Simulation summary

Compound  Symmetry  Case  Functional  Result  expt.
Nb₂CoB₂  P4/mbm  -  DFT-r2SCAN  E_form -0.7 eV per atom  -
HfZrS  P3̄m1  -  DFT-r2SCAN  atomic volume 20 Å³ per atom  -
MgMnB₄  Pbam  -  a learned potential, at 300 K with vibrations, on a structure that the potential relaxed and DFT didn't  MLIP atomic volume at 300 K with phonon contributions 8.80 Å³ per atom  -
CsNbS₃  P6₃mc  -  r2SCAN+rVV10  computed Eg 0.6 eV  -
monoclinic WO₂  P2₁/c  -  rev-vdW-DF2  E_form -2.1 eV per atom  formation enthalpy -590 kJ/mol (298 K)
NbB12  Fm-3m  -  DFT-r2SCAN  atomic volume 8 Å³ per atom  -
ZrP  Fm-3m  -  r2SCAN with the coupling to phonons  Sommerfeld constant γ from r2SCAN 3.77 mJ/(mol K²)  -
BaLuZn2Ge2  P-3m1  -  DFT-r2SCAN  atomic volume 23 Å³ per atom  -
rhombohedral LaWN₃  -  -  DFT-r2SCAN  electronic contribution to the dielectric constant from r2SCAN 11.52  -
TaMoSe  P4/nmm  without spin polarization  r2SCAN+D4  E_form -0.3 eV per atom  -
TaNbTe₂I₂  Imm2  -  r2SCAN+rVV10  crystal density 7.47 g/cm³; decomposition energy ΔEd (compound minus competing phases) 28 meV per atom; atomisation energy per atom 4.37 eV per atom  -
CrSeCl  F4̄3m  -  r2SCAN+rVV10  net magnetic moment μ 0.0 μ_B/atom  -
Li3AlAs2  Ibam  -  HSE06 with spin-orbit coupling  ΔEg (smallest vertical gap minus band gap, HSE06 with SOC) 0.31 eV; Eg(HSE06) − Eg(HSE06+SOC) 0.05 eV  -
BiI2Cl  C2/m  -  r2SCAN+D4  E_form -0.7 eV per atom  -
Bi₂Ti₂S₅  P6̄m2  -  r2SCAN+D4  localised surface plasmon Q factor (−ε1/ε2) for 633 nm light 0.00; reflectivity at 633 nm 47 %; solar-weighted absorptance of a planar surface 50 %; visible light transmittance of a film 10 nm thick 23 %  -
LiBe₂F₅  P2₁  -  r2SCAN+rVV10  atomic volume 11 Å³ per atom  -